| formula | case | theory | remark | E_a,fwd [eV] | back-reaction barrier, E_b,rev [eV] | ΔE_rxn [eV] |
|---|---|---|---|---|---|---|
| SiO2 on Si(001) | Si dangling bond (backed by three Si, a model of the Pb1 centre) near the interface, 0.6 Å into the Si from interface 2, total charge 0, reaction: Si-H + H′2 → Si-H′ + HH′ | r²SCAN+rVV10 | one path at one site in one model; the same calculation in HSE06 missed its lab check | 2.50 | 2.69 | -0.19 |